Simulation summary

Na2PbCl6 (R-3) | r2SCAN + spin-orbit coupling | SOC-induced valence-band spin splitting 0.00 meV | linear spin-splitting coefficient for holes 0.00 eV Å | conduction band spin-splitting energy 0.00 meV | CB spin-splitting coefficient α 0.00 eV Å